Relaxed structures from a DFT study of these cases:
- a 2-atom Ni cluster on bare Si(100), with buckled dimers (p(2×2))
- a single Ni adatom on bare Si(100), with buckled dimers (p(2×2))
- a 3-atom Ni cluster on bare Si(100), with buckled dimers (p(2×2))
- a 4-atom Ni cluster on bare Si(100), with buckled dimers (p(2×2))
- a 5-atom Ni cluster on bare Si(100), with buckled dimers (p(2×2))
- a 6-atom Ni cluster on bare Si(100), with buckled dimers (p(2×2))

They can include metastable forms and reference structures, such as a clean host or a free molecule. Learned potentials proposed many of the starting structures, and made any amorphous part.

A slab (H16Ni2Si56), relaxed in r2SCAN+rVV10 with the first 32 atoms held:
74
Lattice="10.8715 0 0 0 10.8715 0 0 0 27.7" pbc="T T F"
H 0.814 0.798 2.007
H 6.227 0.815 2
H 1.92 1.904 2.007
H 7.338 1.927 2
H 3.515 3.532 2.007
H 8.969 3.509 2
H 4.622 4.638 2.007
H 10.08 4.621 2
H 6.25 6.233 2.007
H 0.791 6.251 2
H 7.356 7.34 2.007
H 1.903 7.362 2
H 3.533 8.945 2
H 8.951 8.968 2.007
H 4.644 10.056 2
H 10.057 10.074 2.007
Si 0 0 2.928
Si 5.436 0 2.928
Si 2.718 2.718 2.928
Si 8.154 2.718 2.928
Si 0 5.436 2.928
Si 5.436 5.436 2.928
Si 2.718 8.154 2.928
Si 8.154 8.154 2.928
Si 4.077 1.359 4.287
Si 9.513 1.359 4.287
Si 1.359 4.077 4.287
Si 6.795 4.077 4.287
Si 4.077 6.795 4.287
Si 9.513 6.795 4.287
Si 1.359 9.513 4.287
Si 6.795 9.513 4.287
Si 8.13 0.024 5.642
Si 10.833 2.746 5.633
Si 8.169 5.411 5.64
Si 5.409 8.192 5.633
Si 2.744 10.857 5.64
Si 5.465 2.69 5.656
Si 2.705 5.449 5.654
Si 0.03 8.124 5.65
Si 1.351 1.37 6.894
Si 4.088 4.066 6.937
Si 6.784 6.804 6.894
Si 9.514 9.512 6.922
Si 6.798 1.356 7.106
Si 9.482 4.057 7.081
Si 1.366 6.788 7.101
Si 4.097 9.543 7.081
Si 10.847 0.05 8.239
Si 2.667 2.739 8.24
Si 5.416 5.487 8.24
Si 8.104 8.178 8.239
Si 10.859 5.406 8.477
Si 2.748 8.166 8.477
Si 8.212 2.734 8.579
Si 5.42 10.814 8.579
Ni 7.773 0.381 9.039
Ni 6.119 2.035 9.465
Si 9.441 6.836 9.732
Si 1.318 9.584 9.731
Si 9.696 1.317 9.84
Si 3.974 1.48 9.758
Si 1.326 3.94 9.779
Si 6.674 4.18 9.758
Si 4.214 6.828 9.779
Si 6.837 9.33 9.84
Si 3.413 4.741 10.41
Si 10.075 8.95 10.425
Si 1.955 0.782 10.595
Si 7.372 6.199 10.595
Si 4.97 3.184 11.184
Si 8.539 10.487 11.199
Si 0.382 2.346 11.295
Si 5.808 7.772 11.295

A slab (H16Ni2Si56), relaxed in r2SCAN+rVV10 with the first 32 atoms held:
74
Lattice="10.8715 0 0 0 10.8715 0 0 0 27.7" pbc="T T F"
H 0.814 0.798 2.007
H 6.227 0.815 2
H 1.92 1.904 2.007
H 7.338 1.927 2
H 3.515 3.532 2.007
H 8.969 3.509 2
H 4.622 4.638 2.007
H 10.08 4.621 2
H 6.25 6.233 2.007
H 0.791 6.251 2
H 7.356 7.34 2.007
H 1.903 7.362 2
H 3.533 8.945 2
H 8.951 8.968 2.007
H 4.644 10.056 2
H 10.057 10.074 2.007
Si 0 0 2.928
Si 5.436 0 2.928
Si 2.718 2.718 2.928
Si 8.154 2.718 2.928
Si 0 5.436 2.928
Si 5.436 5.436 2.928
Si 2.718 8.154 2.928
Si 8.154 8.154 2.928
Si 4.077 1.359 4.287
Si 9.513 1.359 4.287
Si 1.359 4.077 4.287
Si 6.795 4.077 4.287
Si 4.077 6.795 4.287
Si 9.513 6.795 4.287
Si 1.359 9.513 4.287
Si 6.795 9.513 4.287
Si 8.149 0.003 5.625
Si 5.47 2.686 5.619
Si 8.18 5.419 5.64
Si 2.686 5.458 5.631
Si 5.398 8.192 5.641
Si 10.852 2.749 5.659
Si 0.039 8.125 5.659
Si 2.717 10.851 5.672
Si 4.057 4.045 6.864
Si 6.785 6.805 6.893
Si 9.525 9.511 6.929
Si 1.303 1.348 6.964
Si 6.799 1.329 7.031
Si 9.566 4.142 7.095
Si 1.385 6.788 7.112
Si 4.059 9.5 7.113
Si 2.746 2.682 8.222
Si 5.369 5.449 8.155
Si 8.167 8.135 8.227
Si 10.789 0.024 8.345
Si 8.203 2.68 8.364
Si 5.47 10.85 8.468
Si 0.141 5.42 8.597
Si 2.722 8.131 8.56
Ni 8.912 4.743 9.352
Si 6.647 4.183 9.619
Si 4.113 1.45 9.719
Si 6.877 9.409 9.725
Si 1.578 3.934 9.827
Si 4.294 6.783 9.804
Si 9.591 7 9.772
Si 1.195 9.5 9.819
Si 9.645 1.491 9.956
Ni 7.448 2.27 10.393
Si 2.054 0.673 10.508
Si 7.506 6.197 10.464
Si 3.703 4.644 10.61
Si 8.883 10.253 10.587
Si 5.245 2.948 11.191
Si 5.949 7.773 11.205
Si 0.589 2.31 11.268
Si 10.44 8.604 11.318

A slab (H16Ni2Si56), relaxed in r2SCAN+rVV10 with the first 32 atoms held:
74
Lattice="10.8715 0 0 0 10.8715 0 0 0 27.7" pbc="T T F"
H 0.814 0.798 2.007
H 6.227 0.815 2
H 1.92 1.904 2.007
H 7.338 1.927 2
H 3.515 3.532 2.007
H 8.969 3.509 2
H 4.622 4.638 2.007
H 10.08 4.621 2
H 6.25 6.233 2.007
H 0.791 6.251 2
H 7.356 7.34 2.007
H 1.903 7.362 2
H 3.533 8.945 2
H 8.951 8.968 2.007
H 4.644 10.056 2
H 10.057 10.074 2.007
Si 0 0 2.928
Si 5.436 0 2.928
Si 2.718 2.718 2.928
Si 8.154 2.718 2.928
Si 0 5.436 2.928
Si 5.436 5.436 2.928
Si 2.718 8.154 2.928
Si 8.154 8.154 2.928
Si 4.077 1.359 4.287
Si 9.513 1.359 4.287
Si 1.359 4.077 4.287
Si 6.795 4.077 4.287
Si 4.077 6.795 4.287
Si 9.513 6.795 4.287
Si 1.359 9.513 4.287
Si 6.795 9.513 4.287
Si 5.483 2.668 5.627
Si 8.186 5.418 5.649
Si 2.703 5.457 5.627
Si 5.39 8.213 5.645
Si 2.741 10.856 5.643
Si 8.132 10.866 5.646
Si 10.833 2.758 5.652
Si 0.032 8.102 5.652
Si 1.37 1.38 6.904
Si 4.061 4.03 6.859
Si 6.734 6.773 6.869
Si 9.611 9.541 6.93
Si 6.842 1.415 7.119
Si 9.53 4.119 7.116
Si 1.397 6.796 7.081
Si 4.078 9.559 7.113
Ni 7.659 10.241 7.909
Si 2.731 2.727 8.226
Si 5.392 5.389 8.153
Si 0.003 0.119 8.275
Si 5.438 0.042 8.536
Si 8.199 2.758 8.532
Si 0.066 5.465 8.502
Si 2.681 8.226 8.475
Si 7.738 7.895 8.623
Ni 9.484 9.202 9.217
Si 4.217 6.851 9.636
Si 1.455 4.003 9.737
Si 6.678 4.154 9.677
Si 9.691 1.415 9.823
Si 4.119 1.59 9.758
Si 1.223 9.573 9.813
Si 9.74 7.003 9.865
Si 6.983 9.831 10.045
Si 2.054 0.762 10.5
Si 3.515 4.801 10.476
Si 7.741 6.081 10.493
Si 6.155 7.746 10.612
Si 0.524 2.374 11.19
Si 5.081 3.237 11.206
Si 8.865 10.521 11.193
Si 10.5 8.702 11.35

A slab (H16Ni2Si56), relaxed in r2SCAN+rVV10 with the first 32 atoms held:
74
Lattice="10.8715 0 0 0 10.8715 0 0 0 27.7" pbc="T T F"
H 0.814 0.798 2.007
H 6.227 0.815 2
H 1.92 1.904 2.007
H 7.338 1.927 2
H 3.515 3.532 2.007
H 8.969 3.509 2
H 4.622 4.638 2.007
H 10.08 4.621 2
H 6.25 6.233 2.007
H 0.791 6.251 2
H 7.356 7.34 2.007
H 1.903 7.362 2
H 3.533 8.945 2
H 8.951 8.968 2.007
H 4.644 10.056 2
H 10.057 10.074 2.007
Si 0 0 2.928
Si 5.436 0 2.928
Si 2.718 2.718 2.928
Si 8.154 2.718 2.928
Si 0 5.436 2.928
Si 5.436 5.436 2.928
Si 2.718 8.154 2.928
Si 8.154 8.154 2.928
Si 4.077 1.359 4.287
Si 9.513 1.359 4.287
Si 1.359 4.077 4.287
Si 6.795 4.077 4.287
Si 4.077 6.795 4.287
Si 9.513 6.795 4.287
Si 1.359 9.513 4.287
Si 6.795 9.513 4.287
Si 8.153 0.012 5.622
Si 5.467 2.701 5.647
Si 10.834 2.744 5.637
Si 8.169 5.41 5.642
Si 0.032 8.12 5.644
Si 5.392 8.186 5.64
Si 2.736 10.853 5.644
Si 2.694 5.483 5.651
Si 1.347 1.369 6.899
Si 4.059 4.089 6.915
Si 6.786 6.812 6.887
Si 9.541 9.524 6.907
Si 6.794 1.234 7.107
Si 9.494 4.064 7.083
Si 1.342 6.776 7.112
Si 4.031 9.486 7.096
Ni 5.877 3.161 7.982
Si 0.02 0.01 8.244
Si 2.687 2.73 8.226
Si 8.148 8.174 8.179
Si 5.53 5.463 8.316
Si 10.836 5.412 8.499
Si 2.688 8.122 8.534
Si 5.342 10.822 8.537
Si 8.146 2.774 8.555
Ni 7.445 0.673 9.314
Si 9.375 6.866 9.68
Si 6.749 9.29 9.739
Si 9.681 1.345 9.765
Si 3.956 1.455 9.755
Si 1.343 3.939 9.777
Si 4.207 6.787 9.816
Si 1.139 9.435 9.798
Si 6.646 3.957 10
Si 7.269 6.115 10.424
Si 1.899 0.639 10.519
Si 8.829 10.148 10.469
Si 3.385 4.739 10.56
Si 0.406 2.289 11.248
Si 10.307 8.492 11.187
Si 4.856 3.068 11.287
Si 5.81 7.749 11.317

A slab (H16Ni2Si56), relaxed in r2SCAN+rVV10 with the first 32 atoms held:
74
Lattice="10.8715 0 0 0 10.8715 0 0 0 27.7" pbc="T T F"
H 0.814 0.798 2.007
H 6.227 0.815 2
H 1.92 1.904 2.007
H 7.338 1.927 2
H 3.515 3.532 2.007
H 8.969 3.509 2
H 4.622 4.638 2.007
H 10.08 4.621 2
H 6.25 6.233 2.007
H 0.791 6.251 2
H 7.356 7.34 2.007
H 1.903 7.362 2
H 3.533 8.945 2
H 8.951 8.968 2.007
H 4.644 10.056 2
H 10.057 10.074 2.007
Si 0 0 2.928
Si 5.436 0 2.928
Si 2.718 2.718 2.928
Si 8.154 2.718 2.928
Si 0 5.436 2.928
Si 5.436 5.436 2.928
Si 2.718 8.154 2.928
Si 8.154 8.154 2.928
Si 4.077 1.359 4.287
Si 9.513 1.359 4.287
Si 1.359 4.077 4.287
Si 6.795 4.077 4.287
Si 4.077 6.795 4.287
Si 9.513 6.795 4.287
Si 1.359 9.513 4.287
Si 6.795 9.513 4.287
Si 8.139 0.005 5.623
Si 5.452 2.69 5.644
Si 10.84 2.761 5.639
Si 8.174 5.416 5.644
Si 2.67 5.462 5.65
Si 0.033 8.123 5.645
Si 5.411 8.191 5.637
Si 2.745 10.856 5.643
Si 1.342 1.368 6.888
Si 4.067 4.101 6.913
Si 6.788 6.808 6.898
Si 9.501 9.488 6.906
Si 6.916 1.362 7.111
Si 9.54 4.121 7.096
Si 1.377 6.814 7.112
Si 4.092 9.531 7.087
Ni 4.978 2.271 7.965
Si 10.853 0.005 8.181
Si 5.427 5.469 8.224
Si 8.146 8.136 8.243
Si 2.685 2.632 8.312
Si 8.202 2.808 8.536
Si 0.031 5.466 8.531
Si 2.743 8.189 8.501
Si 5.383 0.009 8.557
Ni 7.485 0.699 9.319
Si 9.733 1.401 9.741
Si 1.287 9.645 9.686
Si 1.366 3.951 9.817
Si 6.696 4.195 9.751
Si 4.218 6.808 9.778
Si 9.588 7.012 9.794
Si 6.809 9.341 9.767
Si 4.19 1.511 9.99
Si 2.036 0.879 10.431
Si 7.518 6.244 10.521
Si 8.884 10.187 10.465
Si 3.415 4.767 10.558
Si 5.871 7.741 11.249
Si 10.534 8.706 11.194
Si 0.401 2.345 11.314
Si 5.084 3.293 11.279

A slab (H16Ni2Si56), relaxed in r2SCAN+rVV10 with the first 32 atoms held:
74
Lattice="10.8715 0 0 0 10.8715 0 0 0 27.7" pbc="T T F"
H 0.814 0.798 2.007
H 6.227 0.815 2
H 1.92 1.904 2.007
H 7.338 1.927 2
H 3.515 3.532 2.007
H 8.969 3.509 2
H 4.622 4.638 2.007
H 10.08 4.621 2
H 6.25 6.233 2.007
H 0.791 6.251 2
H 7.356 7.34 2.007
H 1.903 7.362 2
H 3.533 8.945 2
H 8.951 8.968 2.007
H 4.644 10.056 2
H 10.057 10.074 2.007
Si 0 0 2.928
Si 5.436 0 2.928
Si 2.718 2.718 2.928
Si 8.154 2.718 2.928
Si 0 5.436 2.928
Si 5.436 5.436 2.928
Si 2.718 8.154 2.928
Si 8.154 8.154 2.928
Si 4.077 1.359 4.287
Si 9.513 1.359 4.287
Si 1.359 4.077 4.287
Si 6.795 4.077 4.287
Si 4.077 6.795 4.287
Si 9.513 6.795 4.287
Si 1.359 9.513 4.287
Si 6.795 9.513 4.287
Si 8.146 0.009 5.617
Si 10.838 2.759 5.648
Si 8.174 5.415 5.642
Si 0.028 8.109 5.644
Si 2.74 10.86 5.633
Si 5.465 2.674 5.652
Si 2.698 5.453 5.651
Si 5.412 8.203 5.657
Si 1.362 1.376 6.894
Si 4.074 4.052 6.916
Si 6.779 6.788 6.912
Si 9.527 9.477 6.93
Si 6.816 1.376 7.119
Si 9.507 4.099 7.105
Si 1.367 6.788 7.109
Si 4.058 9.541 7.1
Ni 7.17 9.883 7.492
Si 0.026 0.004 8.198
Si 5.405 5.44 8.219
Si 2.688 2.731 8.255
Si 8.2 8.033 8.29
Si 8.153 2.787 8.538
Si 0 5.446 8.539
Si 2.711 8.173 8.502
Si 5.333 0.051 8.568
Ni 7.529 0.647 9.316
Si 9.703 1.341 9.708
Si 6.691 4.203 9.75
Si 4.186 6.786 9.739
Si 1.262 9.594 9.742
Si 4.077 1.608 9.83
Si 1.315 3.912 9.801
Si 6.723 9.356 9.821
Si 9.605 6.979 9.879
Si 2.024 0.781 10.535
Si 3.388 4.731 10.487
Si 7.482 6.272 10.507
Si 8.801 10.129 10.55
Si 5.047 3.265 11.232
Si 0.374 2.272 11.261
Si 5.79 7.726 11.256
Si 10.514 8.686 11.269

A slab (H16Ni2Si56), relaxed in r2SCAN+rVV10 with the first 32 atoms held:
74
Lattice="10.8715 0 0 0 10.8715 0 0 0 27.7" pbc="T T F"
H 0.814 0.798 2.007
H 6.227 0.815 2
H 1.92 1.904 2.007
H 7.338 1.927 2
H 3.515 3.532 2.007
H 8.969 3.509 2
H 4.622 4.638 2.007
H 10.08 4.621 2
H 6.25 6.233 2.007
H 0.791 6.251 2
H 7.356 7.34 2.007
H 1.903 7.362 2
H 3.533 8.945 2
H 8.951 8.968 2.007
H 4.644 10.056 2
H 10.057 10.074 2.007
Si 0 0 2.928
Si 5.436 0 2.928
Si 2.718 2.718 2.928
Si 8.154 2.718 2.928
Si 0 5.436 2.928
Si 5.436 5.436 2.928
Si 2.718 8.154 2.928
Si 8.154 8.154 2.928
Si 4.077 1.359 4.287
Si 9.513 1.359 4.287
Si 1.359 4.077 4.287
Si 6.795 4.077 4.287
Si 4.077 6.795 4.287
Si 9.513 6.795 4.287
Si 1.359 9.513 4.287
Si 6.795 9.513 4.287
Si 8.137 0.024 5.643
Si 5.495 2.671 5.645
Si 10.822 2.765 5.626
Si 8.146 5.415 5.646
Si 2.7 5.468 5.648
Si 2.738 10.857 5.627
Si 0.04 8.116 5.652
Si 5.385 8.186 5.652
Si 1.312 1.343 6.859
Si 4.055 4.017 6.869
Si 6.819 6.896 6.934
Si 9.533 9.525 6.904
Si 6.842 1.361 7.114
Si 9.57 4.124 7.118
Si 1.402 6.812 7.116
Si 4.079 9.552 7.08
Ni 7.521 4.942 7.901
Si 0.009 0.013 8.227
Si 2.671 2.673 8.153
Si 8.275 8.152 8.271
Si 8.198 2.722 8.534
Si 0.04 5.482 8.531
Si 2.75 8.218 8.501
Si 5.51 10.832 8.476
Si 5.177 5.018 8.624
Ni 6.488 6.764 9.223
Si 4.136 1.5 9.636
Si 1.438 3.964 9.675
Si 1.289 9.609 9.737
Si 9.742 1.402 9.758
Si 9.566 6.968 9.823
Si 6.853 9.366 9.812
Si 4.29 7.025 9.866
Si 7.113 4.27 10.039
Si 2.086 0.799 10.472
Si 3.367 5.024 10.487
Si 8.914 10.206 10.495
Si 5.03 3.434 10.62
Si 0.521 2.364 11.2
Si 7.813 6.139 11.205
Si 10.528 8.678 11.183
Si 5.989 7.778 11.356

A slab (H16Ni2Si56), relaxed in PBEsol with the first 32 atoms held:
74
Lattice="10.8715 0 0 0 10.8715 0 0 0 27.7" pbc="T T F"
H 0.814 0.798 2.007
H 6.227 0.815 2
H 1.92 1.904 2.007
H 7.338 1.927 2
H 3.515 3.532 2.007
H 8.969 3.509 2
H 4.622 4.638 2.007
H 10.08 4.621 2
H 6.25 6.233 2.007
H 0.791 6.251 2
H 7.356 7.34 2.007
H 1.903 7.362 2
H 3.533 8.945 2
H 8.951 8.968 2.007
H 4.644 10.056 2
H 10.057 10.074 2.007
Si 0 0 2.928
Si 5.436 0 2.928
Si 2.718 2.718 2.928
Si 8.154 2.718 2.928
Si 0 5.436 2.928
Si 5.436 5.436 2.928
Si 2.718 8.154 2.928
Si 8.154 8.154 2.928
Si 4.077 1.359 4.287
Si 9.513 1.359 4.287
Si 1.359 4.077 4.287
Si 6.795 4.077 4.287
Si 4.077 6.795 4.287
Si 9.513 6.795 4.287
Si 1.359 9.513 4.287
Si 6.795 9.513 4.287
Si 8.143 -0.001 5.616
Si 10.843 2.761 5.638
Si 8.174 5.416 5.638
Si 2.661 5.47 5.64
Si 0.03 8.123 5.643
Si 5.411 8.194 5.635
Si 2.744 10.856 5.638
Si 5.448 2.688 5.651
Si 1.35 1.37 6.887
Si 4.044 4.092 6.898
Si 6.783 6.802 6.892
Si 9.492 9.48 6.91
Si 6.917 1.362 7.086
Si 9.543 4.125 7.084
Si 1.376 6.816 7.104
Si 4.093 9.54 7.077
Ni 5.045 2.344 8.037
Si 10.852 0.003 8.172
Si 5.41 5.455 8.199
Si 2.704 2.624 8.314
Si 8.133 8.128 8.25
Si 5.367 0.029 8.547
Si 8.205 2.804 8.511
Si 0.035 5.464 8.521
Si 2.747 8.188 8.483
Ni 7.484 0.695 9.266
Si 9.734 1.405 9.722
Si 6.681 4.172 9.709
Si 1.293 9.642 9.665
Si 1.351 3.933 9.806
Si 4.216 6.802 9.752
Si 9.611 7.021 9.788
Si 6.774 9.336 9.755
Si 4.212 1.519 10.017
Si 2.025 0.909 10.351
Si 7.508 6.256 10.427
Si 8.888 10.15 10.37
Si 3.419 4.743 10.501
Si 5.864 7.716 11.245
Si 10.542 8.721 11.195
Si 0.398 2.332 11.318
Si 5.103 3.311 11.304

A slab (H16Ni2Si56), relaxed in rev-vdW-DF2 with the first 32 atoms held:
74
Lattice="10.8715 0 0 0 10.8715 0 0 0 27.7" pbc="T T F"
H 0.814 0.798 2.007
H 6.227 0.815 2
H 1.92 1.904 2.007
H 7.338 1.927 2
H 3.515 3.532 2.007
H 8.969 3.509 2
H 4.622 4.638 2.007
H 10.08 4.621 2
H 6.25 6.233 2.007
H 0.791 6.251 2
H 7.356 7.34 2.007
H 1.903 7.362 2
H 3.533 8.945 2
H 8.951 8.968 2.007
H 4.644 10.056 2
H 10.057 10.074 2.007
Si 0 0 2.928
Si 5.436 0 2.928
Si 2.718 2.718 2.928
Si 8.154 2.718 2.928
Si 0 5.436 2.928
Si 5.436 5.436 2.928
Si 2.718 8.154 2.928
Si 8.154 8.154 2.928
Si 4.077 1.359 4.287
Si 9.513 1.359 4.287
Si 1.359 4.077 4.287
Si 6.795 4.077 4.287
Si 4.077 6.795 4.287
Si 9.513 6.795 4.287
Si 1.359 9.513 4.287
Si 6.795 9.513 4.287
Si 5.414 8.189 5.648
Si 8.144 10.869 5.631
Si 5.449 2.69 5.661
Si 10.845 2.758 5.651
Si 8.174 5.417 5.652
Si 2.665 5.467 5.656
Si 0.029 8.126 5.658
Si 2.744 10.857 5.651
Si 1.351 1.369 6.916
Si 4.055 4.103 6.935
Si 6.79 6.805 6.922
Si 9.498 9.488 6.938
Si 6.923 1.363 7.113
Si 9.544 4.124 7.106
Si 1.374 6.815 7.128
Si 4.088 9.528 7.097
Ni 5.015 2.297 8.044
Si 10.856 0.008 8.215
Si 5.422 5.465 8.25
Si 2.69 2.642 8.349
Si 8.141 8.134 8.283
Si 2.743 8.186 8.523
Si 8.208 2.809 8.551
Si 0.032 5.464 8.557
Si 5.36 10.867 8.593
Ni 7.471 0.692 9.323
Si 1.284 9.635 9.724
Si 9.732 1.403 9.779
Si 6.686 4.171 9.775
Si 4.21 6.801 9.811
Si 9.593 7.007 9.837
Si 6.783 9.321 9.816
Si 1.346 3.941 9.865
Si 4.193 1.499 10.058
Si 2.024 0.874 10.491
Si 8.87 10.171 10.51
Si 3.411 4.749 10.595
Si 7.511 6.231 10.56
Si 5.847 7.729 11.336
Si 10.546 8.692 11.273
Si 0.378 2.35 11.401
Si 5.101 3.284 11.371

A slab (H16Ni2Si56), relaxed in PBEsol with the first 32 atoms held:
74
Lattice="10.8715 0 0 0 10.8715 0 0 0 27.7" pbc="T T F"
H 0.814 0.798 2.007
H 6.227 0.815 2
H 1.92 1.904 2.007
H 7.338 1.927 2
H 3.515 3.532 2.007
H 8.969 3.509 2
H 4.622 4.638 2.007
H 10.08 4.621 2
H 6.25 6.233 2.007
H 0.791 6.251 2
H 7.356 7.34 2.007
H 1.903 7.362 2
H 3.533 8.945 2
H 8.951 8.968 2.007
H 4.644 10.056 2
H 10.057 10.074 2.007
Si 0 0 2.928
Si 5.436 0 2.928
Si 2.718 2.718 2.928
Si 8.154 2.718 2.928
Si 0 5.436 2.928
Si 5.436 5.436 2.928
Si 2.718 8.154 2.928
Si 8.154 8.154 2.928
Si 4.077 1.359 4.287
Si 9.513 1.359 4.287
Si 1.359 4.077 4.287
Si 6.795 4.077 4.287
Si 4.077 6.795 4.287
Si 9.513 6.795 4.287
Si 1.359 9.513 4.287
Si 6.795 9.513 4.287
Si 5.449 2.683 5.643
Si 10.825 2.763 5.647
Si 2.699 5.449 5.647
Si 0.059 8.085 5.625
Si 5.392 8.211 5.631
Si 2.745 10.863 5.633
Si 8.149 10.86 5.632
Si 8.152 5.457 5.663
Si 1.397 1.419 6.892
Si 4.103 4.091 6.918
Si 9.602 9.514 6.873
Si 6.769 1.3 7.043
Si 6.801 6.888 6.966
Si 9.453 4.072 7.094
Si 1.35 6.747 7.106
Si 4.024 9.539 7.122
Ni 6.417 9.3 7.5
Si 0.084 0.014 8.179
Si 5.443 5.473 8.228
Si 2.704 2.785 8.264
Si 8.286 8.219 8.295
Si 8.086 2.699 8.492
Si 10.817 5.412 8.518
Si 2.684 8.138 8.486
Si 5.248 0.098 8.607
Ni 7.5 0.379 9.02
Si 9.602 1.235 9.62
Si 6.623 4.098 9.745
Si 4.118 6.712 9.714
Si 1.21 9.503 9.745
Si 1.197 3.85 9.811
Si 3.995 1.623 9.87
Si 9.559 6.952 9.851
Si 6.57 9.27 9.867
Si 3.303 4.635 10.428
Si 7.421 6.195 10.414
Si 8.757 9.877 10.365
Si 1.927 0.726 10.453
Si 0.249 2.159 11.225
Si 4.988 3.245 11.296
Si 5.73 7.578 11.275
Si 10.502 8.593 11.329

A slab (H16Ni2Si56), relaxed in rev-vdW-DF2 with the first 32 atoms held:
74
Lattice="10.8715 0 0 0 10.8715 0 0 0 27.7" pbc="T T F"
H 0.814 0.798 2.007
H 6.227 0.815 2
H 1.92 1.904 2.007
H 7.338 1.927 2
H 3.515 3.532 2.007
H 8.969 3.509 2
H 4.622 4.638 2.007
H 10.08 4.621 2
H 6.25 6.233 2.007
H 0.791 6.251 2
H 7.356 7.34 2.007
H 1.903 7.362 2
H 3.533 8.945 2
H 8.951 8.968 2.007
H 4.644 10.056 2
H 10.057 10.074 2.007
Si 0 0 2.928
Si 5.436 0 2.928
Si 2.718 2.718 2.928
Si 8.154 2.718 2.928
Si 0 5.436 2.928
Si 5.436 5.436 2.928
Si 2.718 8.154 2.928
Si 8.154 8.154 2.928
Si 4.077 1.359 4.287
Si 9.513 1.359 4.287
Si 1.359 4.077 4.287
Si 6.795 4.077 4.287
Si 4.077 6.795 4.287
Si 9.513 6.795 4.287
Si 1.359 9.513 4.287
Si 6.795 9.513 4.287
Si 8.143 0.009 5.634
Si 8.175 5.414 5.649
Si 2.739 10.86 5.642
Si 5.46 2.677 5.661
Si 10.841 2.756 5.659
Si 2.699 5.452 5.661
Si 0.028 8.109 5.655
Si 5.418 8.202 5.669
Si 1.364 1.372 6.921
Si 4.071 4.054 6.942
Si 6.785 6.785 6.935
Si 9.526 9.479 6.953
Si 6.813 1.381 7.137
Si 9.511 4.102 7.118
Si 1.369 6.787 7.125
Si 4.058 9.54 7.112
Ni 7.152 9.872 7.545
Si 0.023 0.001 8.232
Si 2.686 2.731 8.292
Si 5.409 5.441 8.251
Si 8.213 8.02 8.324
Si 2.715 8.172 8.525
Si 5.317 0.056 8.598
Si 8.158 2.788 8.556
Si 0.003 5.444 8.565
Ni 7.519 0.652 9.409
Si 9.707 1.348 9.749
Si 1.3 3.906 9.847
Si 6.697 4.197 9.784
Si 4.184 6.785 9.776
Si 1.269 9.591 9.779
Si 4.088 1.617 9.878
Si 9.622 6.978 9.927
Si 6.7 9.336 9.872
Si 3.383 4.725 10.532
Si 2.031 0.782 10.586
Si 7.484 6.271 10.556
Si 8.806 10.101 10.591
Si 0.36 2.273 11.346
Si 5.069 3.261 11.314
Si 5.768 7.721 11.348
Si 10.545 8.673 11.351

A slab (H16Ni3Si56), relaxed in r2SCAN+rVV10 with the first 32 atoms held:
75
Lattice="10.8715 0 0 0 10.8715 0 0 0 27.7" pbc="T T F"
H 0.814 0.798 2.007
H 6.227 0.815 2
H 1.92 1.904 2.007
H 7.338 1.927 2
H 3.515 3.532 2.007
H 8.969 3.509 2
H 4.622 4.638 2.007
H 10.08 4.621 2
H 6.25 6.233 2.007
H 0.791 6.251 2
H 7.356 7.34 2.007
H 1.903 7.362 2
H 3.533 8.945 2
H 8.951 8.968 2.007
H 4.644 10.056 2
H 10.057 10.074 2.007
Si 0 0 2.928
Si 5.436 0 2.928
Si 2.718 2.718 2.928
Si 8.154 2.718 2.928
Si 0 5.436 2.928
Si 5.436 5.436 2.928
Si 2.718 8.154 2.928
Si 8.154 8.154 2.928
Si 4.077 1.359 4.287
Si 9.513 1.359 4.287
Si 1.359 4.077 4.287
Si 6.795 4.077 4.287
Si 4.077 6.795 4.287
Si 9.513 6.795 4.287
Si 1.359 9.513 4.287
Si 6.795 9.513 4.287
Si 5.493 2.682 5.623
Si 8.153 5.434 5.649
Si 0.032 8.131 5.647
Si 2.739 10.825 5.619
Si 8.133 0.017 5.66
Si 10.825 2.764 5.66
Si 2.677 5.478 5.67
Si 5.405 8.19 5.658
Si 1.333 1.31 6.849
Si 4.139 4.099 6.848
Si 6.794 6.822 6.934
Si 9.52 9.499 6.917
Si 6.78 1.343 7.109
Si 9.448 4.104 7.113
Si 1.351 6.846 7.138
Si 4.075 9.543 7.106
Si 2.913 2.523 8.017
Si 10.843 0.018 8.248
Si 5.378 5.503 8.237
Si 8.196 8.143 8.275
Si 8.111 2.703 8.534
Si 0.096 5.293 8.485
Si 2.766 8.23 8.576
Si 5.468 10.84 8.56
Si 1.624 3.742 9.387
Ni 0.879 7.203 9.536
Si 6.621 4.152 9.747
Ni 8.958 4.747 9.66
Si 9.599 1.343 9.775
Si 4.011 1.41 9.786
Si 4.173 6.767 9.814
Si 6.827 9.334 9.819
Si 1.197 9.593 9.808
Si 9.542 6.953 9.856
Si 8.896 10.121 10.54
Si 1.881 0.846 10.63
Si 7.46 6.176 10.61
Si 4.498 3.558 10.657
Ni 0.53 4.898 10.783
Si 2.838 5.163 11.031
Si 0.333 2.554 11.086
Si 5.827 7.712 11.269
Si 10.502 8.577 11.357
